Simulation summary

| compound | space group | theory | bulk modulus B [GPa] |
|---|---|---|---|
| CrMoPt₆ | P-6m2 | MACE-MPA-0 (machine-learned potential) | 240 |